Calculated properties

With transition-state theory on r2SCAN+rVV10, we obtain for one He atom in amorphous As2Se3 (at one cell's bottleneck, centred 2.08 Å from the nearest atom of the undisturbed glass, closest contact He to Se 2.61 Å) (remark: not checked against measurements; a learned potential made the glass; a lower path may be missing; uncertain by an order of magnitude or more; a real film may be far more permeable) a log10 permeability coefficient (mol m⁻¹ s⁻¹ Pa⁻¹) for that cell at 25 °C, dilute gas of -22.0, a log10 permeability coefficient (mol m⁻¹ s⁻¹ Pa⁻¹) for that cell at 200 °C, dilute gas of -18.7 and a log10 permeability coefficient (mol m⁻¹ s⁻¹ Pa⁻¹) for that cell at 400 °C, dilute gas of -16.9.

With r2SCAN-D4/SMD//B3LYP-D4, we obtain for the aqueous cleavage of the Si-Si bond of SiH(OH)-Si on an edge of a ten-atom silicon cage capped with H, as on a (100) face (a cluster model of silicon), by water (helped by H3PO4) (microsolvated by 3 extra waters, 1 mol/L etchant, associative route) (remark: this method missed its lab check) a free energy of activation ΔG_act (25 °C, max. rise from reactants or any prior minimum) of 92.8 kJ/mol and a log10(k_Eyring/s⁻¹) per bond at 25 °C with 1 mol/L etchant of -3.5.

With HSE06+rVV10 on r2SCAN+rVV10 geometries, we obtain for one Sc atom on free-standing monolayer 1T-HfSe2 with one Se vacancy in the upper face (remark: the same calculation in r2SCAN+rVV10 missed its lab check; a site away from the opening is lower) an adsorption energy at the most stable site, relative to the isolated atom (positive = bound) of 3.72 eV and a ΔE_min (ref. adatom on pristine sheet) of -0.17 eV.

With DFT (r2SCAN), we obtain for an O atom (bonded to 2 In and 2 Zn; 3.25 Å from the defect) at an O vacancy (charge +2; the missing O was bonded to 2 In and 2 Zn; nearest metals Zn at 2.2 Å, In at 2.2 Å, Zn at 2.6 Å, In at 2.6 Å and Ga at 3.3 Å) in amorphous In-Ga-Zn oxide (In:Ga:Zn = 5:1:6) (remark: not checked against measurements; a learned potential made the glass; without the cell's charged background, about 0.2 eV higher per unit of positive charge; with the core hole its sign may differ) an O 1s binding energy shift without final-state effects, relative to the O average in the defect-free film of 0.19 eV and an initial-state O 1s core-level shift (CLS) from the same atom's binding energy in the pristine structure of 0.15 eV.

Calculations on a Cl atom (in Cl3Si; bonded to Si) of reacted SiCl4 (split into Cl3Si (on O and Ti) and Cl (on Ti)) on pristine anatase TiO2(101) (surface coverage 0.86 nm⁻²) with PBEsol ΔSCF on r2SCAN+rVV10 geometries (remark: not checked against measurements; other products may be lower) yield a Cl 2p3/2 core-level shift (CLS) from the line of Cl bound to Si in gas-phase SiCl4 of -1.22 eV.

With harmonic transition-state theory on rev-vdW-DF2, we obtain for the reaction ScI3* + Si* → ScI2* + SiI* on Sc/Si-terminated ScSi(010) (axes c < a < b) (remark: this method missed its lab check on barriers; no saddle, and the path may rise further) a log10 of the forward rate constant in s⁻¹ at 200 °C, per site at unit coverages of -5.8, a log10 of the forward rate constant in s⁻¹ at 300 °C, per site at unit coverages of -2.6, a log10 of the forward rate constant in s⁻¹ at 400 °C, per site at unit coverages of -0.4 and a common logarithm of the rate constant of the back reaction in s⁻¹ per site, at 300 °C and unit coverages of 9.8.

Calculations on an ordered monolayer of the sulfonic acid C6H6O3S (R-SO3H → RSO3* + H*, R = phenyl, H* on a surface anion) on bare α-Al2O3(1-102) with rev-vdW-DF2 (remark: this kind of calculation missed its lab check) yield a coverage Γ with the lowest energy per adsorbed molecule (2.74 or 4.11) of 2.74 molecules/nm².

With TASK, we obtain for phosphorus vacancy near the heterointerface of pseudomorphic In0.5Ga0.5P grown on GaAs(001) (depth in In0.5Ga0.5P = 6.3 Å relative to interface 1, first-shell neighbours 2×Ga, 2×In) (remark: one site in one model; a metastable level in HSE06; the same calculation in HSE06 missed its lab check) a (+1/0) charge transition level above the VBM of GaAs of 0.72 eV, a (0/-1) charge transition level above the VBM of GaAs of 0.78 eV and a (-1/-2) charge transition level above the VBM of GaAs of 1.32 eV.

Calculations on the Fe monomer at an A step (square microfacet) on Hf(0001) with transition-state theory on RPBE with PBEsol's prefactor (remark: the same calculation in r2SCAN+rVV10 missed its lab check on barriers; the program warned about an electronic state; functionals disagree on its spin; the slab's magnetism may be an artefact) yield a hop frequency per pathway on the terrace at 25 °C of 1.2e+10 s⁻¹, a hop frequency per pathway on the terrace at 100 °C of 4.5e+10 s⁻¹ and a hop frequency per pathway on the terrace at 250 °C of 1.9e+11 s⁻¹.

With hybrid DFT (HSE06), we obtain for an O–Sn defect pair (O_As–Sn_Ga) in zinc blende GaAs (charge +1, spin 1/2, about C3v symmetry, nucleus: As with 4 Ga at 2.44 to 2.46 Å, 4.81 Å from the atom with the most spin, mean of 3 alike) (remark: this charge is never the stable one; the isotropic part lacks core polarization; in a test radical the isotropic part was over 25% off the all-electron value) an A_iso(⁷⁵As) of -3.37 MHz and an axial hyperfine interaction parameter b for ⁷⁵As (where A∥ = a + 2b) of 0.89 MHz.

Calculations on a surface Pt atom (bonded to 9 Pt, and to F of the adsorbate; 0.1 Å above the adsorbate-free surface's top heavy atom; one of 2 alike) beside reacted NF3 (split into FN (on Pt) and 2 × F (on Pt)) on clean Pt(111) (surface coverage 0.94 nm⁻²) with PBEsol ΔSCF on r2SCAN+rVV10 geometries (remark: its lab check passed, but had no case like this; other products may be lower) yield a Pt 4f7/2 binding energy (referenced to the Fermi level, calibrated to one measured line) of 71.42 eV and a Pt 4f7/2 core-level shift with respect to the substrate line of 0.36 eV.

Calculations on interstitial P in IrSi (space group Pnma) (alternative low-energy site, P kicks out a host Si atom and occupies its site, coordinated by 6 Ir and 2 Si, 0.06 Å from the nearest ideal Si position, with host Si displaced off-lattice) with DFT (r2SCAN) yield a partial charge on phosphorus from Bader analysis of 0.09 e and a Bader atomic volume of phosphorus of 12.3 Å³.

With hybrid DFT (HSE06), we obtain for a N–vacancy defect pair (N_O–Vac_Y) in C-type Y2O3 (charge -3, spin 1/2, on the Y site with 6 O at a mean 2.28 Å, about C1 symmetry, nucleus: O with 4 Y at 2.22 to 2.38 Å, 2.89 Å from the atom with the most spin) an isotropic hyperfine interaction with the oxygen-17 nucleus of -5.41 MHz, an anisotropic ¹⁷O hyperfine coupling constant b (A∥ = a + 2b) of -3.27 MHz, an oxygen-17 quadrupole coupling constant (QCC) of -0.97 MHz, a quadrupolar asymmetry parameter ηQ of 0.53, a net unpaired spin inside the atomic Voronoi polyhedron of 0.020 electrons and an integrated s spin density inside the atomic PAW sphere of 0.001 electrons.

With DFT (r2SCAN), we obtain for a Zn atom (with a share of the trapped electrons; neighbours O at 1.96, 2.01 and 2.15 Å; nearest metal Ga at 2.70 Å; 2.2 Å from the defect) at interstitial H (charge -1; as a hydroxyl; nearest metals Zn at 2.2 Å, Zn at 2.4 Å, Zn at 2.5 Å, In at 3.0 Å and In at 3.1 Å) in a-InGaZnO (In:Ga:Zn = 3:2:1) (remark: such values missed their lab check; a learned potential made the glass; the structure isn't a minimum in HSE06; it may ionize in a larger cell; metals trap two of the electrons, and in HSE06 such forms are almost never as stable as charge +1) a ⁶⁷Zn quadrupolar coupling constant C_Q of 22.7 MHz and a ηQ of 0.39.

With DD-RSH-CAM, we obtain for Si on Se's site in Ge4Se3S (space group P-1) (an ordered alloy, on the 2i site with 3 Ge neighbours at a mean 2.57 Å) (remark: a further charge may be stable; a charge may not be stable) a highest stable charge q of 4 e.

Calculations on an O atom (bonded to 1 In, 1 Ga and 2 Zn; 3.63 Å from the defect) at interstitial H (charge -1; as a hydroxyl; nearest metals Zn at 2.4 Å, Ga at 2.6 Å, Zn at 2.6 Å, Ga at 2.7 Å and Zn at 2.8 Å) in a-InGaZnO (In:Ga:Zn = 1:1:4) with LAK on r2SCAN geometries (remark: such values missed their lab check; a learned potential made the glass; the structure isn't a minimum in HSE06; it may ionize in a larger cell; metals trap two of the electrons, and in HSE06 such forms are almost never as stable as charge +1; includes a lasting rearrangement of the glass) yield a nuclear quadrupole coupling constant C_Q of ¹⁷O of 2.94 MHz.

With RPBE//r2SCAN+rVV10, we obtain for the reaction O-Ta(NMe2)4* + N2H4 → O-Ta(NMe2)3(NHNH2)* + HNMe2 (co-reactant's ligand exchange; following O-H* + Ta(NMe2)5 → O-Ta(NMe2)4* + HNMe2; the grafted Ta is bonded to one O of the surface) on α-cristobalite SiO2(101) with 4.9 single silanols per nm² (1.63 nm² cell) (remark: r2SCAN+rVV10 missed its lab check on barriers; a barrierless path may exist; a higher saddle may lie on the way; the saddle covers only a later part of the step) an ETS − EIS (activation barrier from the start of the path) of 0.01 eV, a ΔE‡ relative to separated reactants of -0.21 eV and an effective barrier with desorption included (largest climb from any state to a later one along the reaction path) of 0.09 eV.

With optB88-vdW//rev-vdW-DF2, we obtain for CH2CHCHC_ads → CHCHCHC_ads + H_ads on aluminum-terminated Ni2Al3(10-11) (remark: not checked against measurements) an energy of reaction with all species adsorbed separately of -0.02 eV.

With PBE0-D3(BJ)//ωB97X-D3(BJ), we obtain for the gas-phase protolysis MoO2Br2 + PH3 → MoO2(PH2)Br + HBr (remark: the same calculation in ωB97M-V missed its lab check on transition metals' reaction enthalpies) a ΔHr(T = 298 K) of 79.7 kJ/mol.

With DFT (r2SCAN), we obtain for a Mg–N defect pair (Mg_Al–N_O) in rhombohedral LaAlO3 (space group R-3c) (charge +4, C1 symmetry, local vibrational mode: the 2nd highest of 4 found about its light atoms, mainly a stretch of O-N) (remark: its lab check passed, but had no case like this) a wave number within the harmonic approximation of 1106 cm^-1, a harmonic LVM frequency (defect nitrogen as ¹⁵N instead of ¹⁴N) of 1085 cm^-1 and a ¹⁸O-labelled mode wavenumber in the harmonic approximation (label replacing one ¹⁶O at 1.30 Å from the N of the defect) of 1084 cm^-1.

Calculations on an O atom (neighbours Ga at 1.82 Å (which has 4 O), Ga at 1.88 Å (4 O), Ga at 2.04 Å (4 O); 2.3 Å from the defect) at an O vacancy (charge 0; the missing O was bonded to 3 Ga; nearest metals Ga at 1.5 Å, Ga at 1.6 Å, Ga at 2.2 Å, Ga at 3.5 Å and Ga at 3.9 Å) in amorphous indium-gallium oxide (1:5 In:Ga) (1 eV line broadening, absolute energy scale set by the measured peak of ZnO) with r2SCAN with half a core hole (remark: such values missed their lab check; a learned potential made the glass) yield an onset energy of the oxygen K-edge NEXAFS spectrum at the 0.25 Mb level of 532.55 eV, a center of mass of the O K-edge XAS spectrum between 528 and 548 eV of 539.03 eV, a X-ray absorption peak energy Ep (O K edge, 1st of 3 peaks) of 536.0 eV, an O K-edge photoabsorption peak location (no. 2 of 3) of 539.6 eV and an O K-edge XANES peak position (peak 3 of 3) of 544.9 eV.

With hybrid DFT (HSE06), we obtain for Cu on Ga's site in CuAu-I ordered InGaAs2 (space group P-4m2) (net spin 1 μB at charge -1 and 0 μB at charge -2) an E(−/2−) - E_VBM of 0.46 eV and an E_CBM - E(−/2−) of 0.17 eV.

Calculations on the reaction Co(CO)3(NO)* → Co(CO)2(NO)* + CO* on Al/Co-terminated CoAl(110) precovered with 14.3 Al per nm² (0.91 nm² cell) with RPBE//rev-vdW-DF2 (remark: the surface itself rearranges; the layer rearranges into a lower form than its reference; an adsorbed state may be short-lived; only an estimate, as no saddle converged) yield a forward barrier Ea,fwd, referenced to the adsorbed reactant of 0.39 eV.

Calculations on Ru(dmbd)(CO)3(ads) → Ru(CO)3(ads) + dmbd(ads) on Ru(10-15) bearing 5.9 NH per square nanometre (1.69 nm² cell, dmbd: 2,3-dimethylbutadiene) with harmonic transition-state theory on rev-vdW-DF2 (remark: this method missed its lab check on clean surfaces' barriers; the layer rearranges into a higher form than its reference, and a lower one may exist; the search may have missed a lower arrangement of the layer; may be too fast, as any rise to the separated fragments isn't counted) yield a log₁₀ of the reaction probability per gas-surface collision at 300 °C, without blocking by the layer of 0.0.